DFT results

[transition-state theory on rev-vdW-DF2//r2SCAN+rVV10] a-Si₃N₄ with an areal density of 4.3 per nm² for NH₂ and 4.3 per nm² for NH, reaction Mo(CO)6 → MoC6O6(NH2)* (in which the surface's Si-N bond parts, with what it took from the surface in brackets) at a full inhibitor layer of methanesulfonic acid (bound by MeSO3H + NH2* → CH3SO3* + NH3; 3.4 per nm²), A = 1.16 nm², P = 10 Pa (remark: not checked against measurements; an unconfirmed saddle; its edge-sharing tetrahedra may be unusually reactive; one patch of a glass that a learned potential made; the slab has a lower form; with estimated vibrations): log10[k(250 °C)/s⁻¹] for the adsorbed precursor state reacting = -11.1
[transition-state theory on rev-vdW-DF2//r2SCAN+rVV10] amorphous HfO2 with 6.7 OH per nm², reaction O-[C4H12NSi]* + Hf(MeCp)2Me2 → O-Hf(MeCp)2Me* + [C4H12NSi]Me (Hf(MeCp)2Me2 = dimethylbis(methylcyclopentadienyl)hafnium) at a full inhibitor layer of bis(dimethylamino)dimethylsilane (bound by SiMe2(NMe2)2 + H* → SiC4H12N* + C2H7N; 1.7 per nm²), 1.19 nm² cell, gas at 10 Pa (remark: not checked against measurements; crowded by its periodic images; from a constrained structure, not a true saddle; one patch of a glass that a learned potential made; other bonds change too; with estimated vibrations): log10[k(250 °C)/s⁻¹] for the adsorbed precursor state reacting = -24.2
[transition-state theory on HSE06-D3(BJ)//r2SCAN+rVV10] methylated amorphous SiO2 (a model of SiOCH), with 2.8 Si-CH3 and 1.4 OH per nm², reaction BuCHCH2 → C6H12(CH3)* (in which the surface's Si-C bond parts, with what it took from the surface in brackets; BuCHCH2 = 1-hexene), 1.45 nm² cell, gas at 10 Pa (remark: r2SCAN+rVV10 missed its lab check on sticking probabilities; one patch of a glass that a learned potential made; the slab may have a lower form; with estimated vibrations): log10[k(250 °C)/s⁻¹] for the adsorbed precursor state reacting = -23.8
[transition-state theory on optB88-vdW//r2SCAN+rVV10] a-Al₂O₃ slab with 7.2 surface OH per nm², reaction SiMe2(tBu)(NMe2) → SiMe2(tBu)* + NMe2* (SiMe2(tBu)(NMe2) = (tert-butyl)(dimethylamino)dimethylsilane), A = 1.11 nm², P = 10 Pa (remark: r2SCAN+rVV10 missed its lab check on sticking probabilities; a lower path may exist; one patch of a glass that a learned potential made; other bonds change too; the slab has a lower form; with estimated vibrations): log10[k(250 °C)/s⁻¹] for the adsorbed precursor state reacting = -9.7
[transition-state theory on optB88-vdW//r2SCAN+rVV10] bare Ru(0001) slab, reaction Ru(PhEt)(Et-chd) → Ru(PhEt)* + Et-chd* (Ru(PhEt)(Et-chd) = (1-ethyl-1,4-cyclohexadiene)(ethylbenzene)ruthenium) at a full inhibitor layer of acetylacetone (enol) (bound by Hacac → C5H7O2* + ½ H2; 2.5 per nm²), A = 1.57 nm², P = 10 Pa (remark: not checked against measurements; from a constrained structure, not a true saddle; the inhibitors move aside, over an unknown barrier; with estimated vibrations): log10[k(250 °C)/s⁻¹] for the adsorbed precursor state reacting = -23.7
[transition-state theory on optB88-vdW//r2SCAN+rVV10] bare W(110), reaction SiH2I2 → SiH2I* + I* at a full inhibitor layer of (dimethylamino)trimethylsilane (bound by SiMe3(NMe2) → SiC5H14N* + ½ H2; 2.0 per nm²), 1.48 nm² cell, gas at 10 Pa (remark: not checked against measurements; from a constrained structure, not a true saddle; the inhibitors move aside, over an unknown barrier; the top may be a constrained point on the way into the layer; with estimated vibrations): log10[k(400 °C)/s⁻¹] for the adsorbed precursor state reacting = 6.3
[transition-state theory on optB88-vdW//r2SCAN+rVV10] clean C54-TiSi₂(001), reaction HfCl4 → HfCl3* + Cl* at a full inhibitor layer of aniline (bound by aniline → C6H6N* + H*; 4.5 per nm²), less one molecule per cell,, A = 1.57 nm², P = 10 Pa (remark: not checked against measurements; from a constrained structure, not a true saddle; the inhibitors move aside, over an unknown barrier; the slab has a lower form; the top may be a constrained point on the way into the layer; with estimated vibrations): log10[k(250 °C)/s⁻¹] for the adsorbed precursor state reacting = 5.3
[transition-state theory on rev-vdW-DF2//r2SCAN+rVV10] bare Mo(110) slab, reaction [CH3S]* + MoO2Cl2 → Cl* + [CH3S]MoO2Cl at a full inhibitor layer of methanethiol (bound by MeSH → CH3S* + ½ H2; 7.8 per nm²), A = 1.54 nm², P = 10 Pa (remark: not checked against measurements; an unconfirmed saddle; the adsorbed precursor is ionized, so this holds only at about one per cell; with estimated vibrations): log10[k(400 °C)/s⁻¹] for the adsorbed precursor state reacting = -2.5